{"compound": "Co diffusion along the Σ5 (210)[001] symmetric tilt grain boundary in bcc Nb", "method": "PBEsol", "remark": "the same calculation in r2SCAN missed its lab check", "migration barrier of the pair of substitutional Co and a vacancy on Nb sites (along [001]) [eV]": 1.92, "migration barrier of the pair of substitutional Co and a vacancy on Nb sites (along [1-20]) [eV]": 2.26, "migration barrier of the Co interstitial or interstitialcy (along [001]) [eV]": 1.26}
{"compound": "scission of surface-bound Al(C2H5)Cl2 into surface-bound AlCl2 and C2H5 on the Al/Sc termination of Al3Sc(111)", "method": "rev-vdW-DF2", "remark": "this method puts whole depositions too far uphill", "reaction energy (each species adsorbed separately) [eV]": 0.21}
{"compound": "F_O in a-InGaZnO4 (cooling rate 3 K/ps)", "system": "on O site, pre-defect bond distances to Ga/Zn/In = 1.82/1.91/2.07 Å", "method": "r²SCAN", "remark": "a learned potential made the glass; not checked against measurements; one site in one model; the ion has left its site, so it's more like an interstitial near a neutral vacancy; includes a lasting rearrangement of the glass", "transition level below conduction band (+1/-1) [eV]": -0.65}
{"compound": "cubic GaAs", "space_group": "F-43m", "system": "Ni interstitial at the As-core 30° Shockley partial dislocation, Burgers vector 1/6⟨112⟩, line along ⟨110⟩, glide plane (111), core structure: glide set, with its core atoms paired along the line, one defect per 16.0 Å of line", "method": "dielectric-dependent r²SCAN hybrid on r²SCAN geometries", "remark": "the same calculation in r2SCAN missed its lab check in Si; includes the potential of a charged line, which depends on the cell", "binding energy to the dislocation (positive if they attract, Fermi level at mid-gap, charge -1 at the core and 0 in the bulk) [eV]": 0.97}
{"compound": "Rh(CH3CH(CH2)CH3)F2* → RhF2* + CH3CH(CH2)CH3* on the Al/Rh-terminated RhAl(110) surface", "method": "RPBE//rev-vdW-DF2", "remark": "this method puts whole depositions too far uphill", "reaction energy (each species adsorbed separately) [eV]": 0.46}
{"compound": "hexagonal TaSi2", "system": "(10-11) single crystal, transport along [-12-10], fully diffuse surface scattering (p = 0)", "method": "r²SCAN + a Boltzmann size-effect model", "remark": "not checked against measurements; its bulk resistivity comes from a calculation that missed its lab check", "thin-film resistivity at 295 K (5 nm thick) [μΩ cm]": 53.4, "thin-film resistivity at 295 K (10 nm thick) [μΩ cm]": 45.6, "thin-film resistivity at 295 K (20 nm thick) [μΩ cm]": 41.3}
{"compound": "Ir-alloyed Cu(100), with a top-layer Ir fraction of 0.25", "method": "r²SCAN+rVV10", "remark": "the added element's arrangement is assumed", "work function [eV]": 5.1}
{"compound": "amorphous In-Ga-Zn oxide (In:Ga:Zn = 3:2:1)", "system": "In atom (with a share of the trapped electrons; neighbours O at 2.23, 2.23, 2.24 and 2.38 Å; nearest metal In at 2.81 Å; 4.25 Å from the defect) at interstitial H (charge -1; as a hydroxyl; nearest metals Zn at 2.3 Å, Ga at 2.5 Å, In at 2.7 Å, In at 2.7 Å and In at 2.7 Å)", "method": "HSE06 on r²SCAN geometries", "remark": "such values missed their lab check, which had only other elements; a learned potential made the glass; it may ionize in a larger cell; metals trap two of the electrons, and in HSE06 such forms are almost never as stable as charge +1; includes a lasting rearrangement of the glass; the sign means little, as η is near 1", "quadrupole coupling C_Q of ¹¹⁵In [MHz]": -282, "field-gradient asymmetry η": 0.95}
{"compound": "monoclinic Ga2O3", "system": "Ga-site Pt, on Ga bonded to 6 O at 2.00 Å on average, magnetization 0 μB per cell at charge +1 and 1 μB per cell at charge 0", "method": "r²SCAN", "remark": "such values missed their lab check", "relaxation energy (charge +1, from the geometry of charge 0) [eV]": 1.45, "Huang Rhys factor (charge +1, from the geometry of charge 0)": 26, "effective phonon energy (charge +1, along the +1/0 configuration coordinate) [meV]": 51, "effective phonon energy (charge 0, along the +1/0 configuration coordinate) [meV]": 39}
{"compound": "hexagonal VSi2", "space_group": "P6_222", "system": "vanadium-site Ti", "method": "r²SCAN + defect scattering theory", "remark": "not checked against measurements; only the initial slope, as a whole at.% may add far less", "residual resistivity in the dilute limit (averaged over directions) [μΩ cm per at.%]": 21.2, "residual resistivity in the dilute limit (along a) [μΩ cm per at.%]": 27.7, "residual resistivity in the dilute limit (along c) [μΩ cm per at.%]": 8.23}
{"compound": "Me-amd* + CH3OH* → HMe-amd* + CH3O* on the Ru(10-11) surface", "system": "HMe-amd: N,N'-dimethylacetamidine, Me-amd: N,N'-dimethylacetamidinate", "method": "RPBE//rev-vdW-DF2", "activation barrier from the separately adsorbed reactants [eV]": 0.57}
{"compound": "alpha-quartz SiO2", "space_group": "P3_221", "system": "defect pair of the Cu interstitial and O-site N, charge +2, spin 1, about C1 symmetry, nucleus: N with 2 Si at 1.76 to 1.77 Å and 1 Cu at 1.85 Å, part of the defect and with the most spin", "method": "r²SCAN on HSE06 geometries", "quadrupole coupling eQVzz/h of ¹⁴N [MHz]": 3.89, "net spin on the atom (in its Voronoi cell) [electrons]": 0.911}
{"compound": "tetragonal P42/nmc Hf0.5Zr0.5O2 with Ge substituting 25% of the cations", "system": "cell and ions relaxed to zero stress, single Hf12Zr12Ge8O64 SQS cell", "method": "PBEsol", "remark": "the same calculation in r2SCAN+rVV10 missed its lab check; the monoclinic phase is strongly distorted; the tetragonal cell is distorted, and is tetragonal only on average", "energy relative to the monoclinic phase [meV per formula unit]": 6.2}
{"compound": "pristine p(2×2)-reconstructed Si(100) with buckled dimers", "system": "C atom (in CH3; bonded to 3 H, and to Si of the surface; one of 2 alike) of reacted InMe3 (split into CH3In (on Si) and 2 × CH3 (on Si)), at a coverage of 0.85/nm²", "method": "PBEsol ΔSCF on r²SCAN+rVV10 geometries", "remark": "not checked against measurements; other products may be lower", "core-level C 1s binding-energy shift (relative to C bonded to 3 H and In in gaseous InMe3) [eV]": -0.49}
{"compound": "removal of one bromine atom from an isolated Si(O)HBr molecule to leave Si(O)H", "method": "r²SCAN-D4//ωB97X-D3(BJ)", "remark": "not checked against measurements", "bond dissociation energy at 0 K [eV]": 3.72}
{"compound": "Langmuir–Hinshelwood step Al(CH3)3Cl* + MoO2Cl* → Al(CH3)2Cl* + MoO2(CH3)Cl* on Mo(321)", "method": "harmonic transition-state theory on RPBE//rev-vdW-DF2", "remark": "close to its periodic image, so may depend on the cell's size; the barrier may be far too high, as the path may not begin at the reactant's lowest pose; only an estimate, as no saddle converged", "log10 of the forward rate constant in s⁻¹ (200 °C, per site at unit coverages)": 9.2, "log10 of the forward rate constant in s⁻¹ (300 °C, per site at unit coverages)": 9.8, "log10 of the forward rate constant in s⁻¹ (400 °C, per site at unit coverages)": 10.3, "log10 of the backward rate constant in s⁻¹ (300 °C, per site at unit coverages)": 4.8}
{"compound": "β-Si3N4", "system": "Ti interstitial, total magnetization (μB): 3 for q = +1, 2 for q = 0", "method": "DD-r²SCAN", "remark": "one charge is never the lowest (negative U)", "mass-weighted displacement ΔQ between the charge states (+1/0) [amu^½ Å]": 1.56, "largest displacement of an atom between the charge states (+1/0) [Å]": 0.18}
{"compound": "amorphous In-Ga oxide (In:Ga = 1:1)", "system": "O atom (bonded to 1 In and 2 Ga; 3.51 Å from the defect) at an O vacancy holding one H (charge -1; as H on metal; the missing O was bonded to 1 In and 2 Ga; nearest metals In at 1.5 Å, Ga at 1.7 Å, Ga at 2.7 Å, Ga at 3.5 Å and In at 3.7 Å)", "method": "r²SCAN", "remark": "not checked against measurements; a learned potential made the glass; metals trap two of the electrons, and in HSE06 such forms are almost never as stable as charge +1; without the cell's charged background, about 0.2 eV higher per unit of positive charge; with the core hole its sign may differ", "initial-state O 1s binding-energy shift (relative to its element's mean in the defect-free film) [eV]": -0.33, "initial-state O 1s binding-energy shift (relative to the same atom without the defect) [eV]": -0.20}
{"compound": "the gas-phase reaction EtCpH → cyclo[C(CH2)CH2CHCHCH] + CH3", "system": "EtCpH: 1-ethylcyclopentadiene", "method": "RPBE//PBE0-D3(BJ)", "reaction enthalpy at 298 K [kJ/mol]": 242.9}
{"compound": "In-Ga-Zn oxide (amorphous, 1:2:1 metal atomic ratio)", "system": "O atom (bonded to 2 In and 1 Ga; 3.58 Å from the defect) at an O vacancy (charge 0; the missing O was bonded to 1 In and 2 Ga; nearest metals In at 1.6 Å, Ga at 1.7 Å, Ga at 2.1 Å, Ga at 3.5 Å and Ga at 3.7 Å)", "method": "HSE06 on r²SCAN geometries", "remark": "such values missed their lab check; a learned potential made the glass", "quadrupole coupling C_Q of ¹⁷O [MHz]": 5.40}
{"compound": "gas-phase reaction [ZnBr2]2 → 2 ZnBr2", "method": "a collision-limit estimate on ωB97M-V//PBE0-D3(BJ)", "remark": "not checked against measurements", "log10 of an upper bound on the high-pressure rate constant in s⁻¹ (200 °C)": 7.6, "log10 of an upper bound on the high-pressure rate constant in s⁻¹ (300 °C)": 9.1, "log10 of an upper bound on the high-pressure rate constant in s⁻¹ (400 °C)": 10.3}
{"compound": "alpha-Al2O3", "system": "Al-site Hf, lowest-energy configuration for each charge state", "method": "HSE06", "remark": "not checked against measurements", "transition level above valence band (+1/0) [eV]": 6.79, "pressure coefficient of the transition level's height above the valence band (+1/0) [meV/GPa]": 6, "pressure coefficient of the transition level's depth below the conduction band (+1/0) [meV/GPa]": 45}
{"compound": "the reactant complex of the gas-phase oxidative addition PtCl2(CO) + H2O → PtH(OH)Cl2(CO)", "system": "singlet", "method": "ωB97X-D3(BJ)", "O-H distance (bond that the reaction breaks) [Å]": 0.97, "O-H Mayer bond order (bond that the reaction breaks)": 0.94, "Pt-O distance (bond that the reaction forms) [Å]": 2.10, "Pt-O Mayer bond order (bond that the reaction forms)": 0.39, "Pt-H distance (bond that the reaction forms) [Å]": 2.61, "Pt-H Mayer bond order (bond that the reaction forms)": 0.00}
{"compound": "isolated system of one neutral carbon atom and one neutral indium atom", "system": "collision: head-on, energy: CM frame, electronic state: lowest found", "method": "scalar-relativistic CCSD(T)", "remark": "not checked against measurements", "distance of closest approach (at 1 eV) [Å]": 1.615, "distance of closest approach (at 3 eV) [Å]": 1.518, "distance of closest approach (at 10 eV) [Å]": 1.334, "distance of closest approach (at 30 eV) [Å]": 1.107, "distance of closest approach (at 100 eV) [Å]": 0.842, "distance of closest approach (at 300 eV) [Å]": 0.630}
{"compound": "TS of the ligand exchange Si(CH3)4(g) + AlCl3(g) → SiCl(CH3)3(g) + Al(CH3)Cl2(g)", "system": "on the singlet surface", "method": "ωB97X-D3(BJ)", "Si-C distance (breaking bond) [Å]": 2.58, "Si-C Mayer bond order (breaking bond)": 0.32, "Al-Cl distance (breaking bond) [Å]": 2.19, "Al-Cl Mayer bond order (breaking bond)": 0.82, "Si-Cl distance (forming bond) [Å]": 2.63, "Si-Cl Mayer bond order (forming bond)": 0.38}
{"compound": "In-Ga-Zn oxide (amorphous, 2:3:1 metal atomic ratio)", "system": "In atom (bonded to 5 O; 2.93 Å from the defect) at interstitial H (charge +1; as a hydroxyl; nearest metals In at 2.7 Å, In at 2.8 Å, In at 2.9 Å, In at 2.9 Å and In at 3.0 Å)", "method": "r²SCAN", "remark": "not checked against measurements; a learned potential made the glass; without the cell's charged background, about 0.2 eV higher per unit of positive charge; with the core hole its sign may differ", "initial-state In 1s binding-energy shift (relative to its element's mean in the defect-free film) [eV]": 0.17, "initial-state In 1s binding-energy shift (relative to the same atom without the defect) [eV]": 0.11}
{"compound": "amorphous HfO2 with a surface OH density of 6.7 nm⁻²", "system": "Hf atom (bonded to 4 F, and to 3 O of the surface) of intact adsorbed HfF4, at a coverage of 0.84/nm²", "method": "r²SCAN+rVV10", "remark": "one small patch, and a learned potential made the glass", "shortest bond length Hf-F [Å]": 1.95, "longest bond length Hf-F [Å]": 2.11, "shortest bond length Hf-O (to the surface) [Å]": 2.16, "longest bond length Hf-O (to the surface) [Å]": 2.34, "height above the adsorbate-free surface's top heavy atom [Å]": -1.8}
{"compound": "wurtzite polymorph of ZnO", "system": "(0001) thin film under -1% biaxial strain", "method": "r²SCAN", "remark": "not checked against measurements", "electromechanical coupling kt² [%]": 6.1}
{"compound": "the gas-phase dissociative electron attachment e⁻ + WF4(OH) → WF4 + OH⁻", "method": "r²SCAN-D4//ωB97X-D3(BJ)", "remark": "not checked against measurements", "thermochemical threshold energy at 0 K [eV]": 2.51}
{"compound": "bare NiAl(110)", "system": "Cl atom (bonded to 2 Al and Ni of the surface) of reacted SOCl2 (split into OS (on Al and Ni) and 2 × Cl (on Al and Ni)), coverage 1.08 per nm²", "method": "PBEsol ΔSCF on r²SCAN+rVV10 geometries", "remark": "not checked against measurements; other products may be lower", "core-level Cl 2p3/2 binding-energy shift (relative to Cl bonded to S in gaseous SOCl2, after adding the adsorbate-free surface's work function) [eV]": -2.79}
{"compound": "gas-phase dissociative ionization e⁻ + SiMe2(nPr) → SiMe(nPr) + CH3⁺ + 2 e⁻", "method": "CCSD(T)//ωB97X-D3(BJ)", "remark": "not checked against measurements", "thermochemical threshold energy at 0 K [eV]": 12.44}
{"compound": "the reaction CoCp(CO)2* + H* → Co(CO)2* + CpH* on Co/Si-terminated CoSi2(110)", "method": "harmonic transition-state theory on rev-vdW-DF2", "remark": "this method missed its lab check on barriers; the saddle is only one stage's, and another may be higher; DFT didn't follow the whole path", "log10 of the forward rate constant in s⁻¹ (200 °C, per site at unit coverages)": 5.6, "log10 of the forward rate constant in s⁻¹ (300 °C, per site at unit coverages)": 7.0, "log10 of the forward rate constant in s⁻¹ (400 °C, per site at unit coverages)": 8.0, "log10 of the backward rate constant in s⁻¹ (300 °C, per site at unit coverages)": 1.0}